S2V3 (I4/mmm, tetragonal), under 6 GPa by r2SCAN+rVV10 → calculated band gap 0.0 eV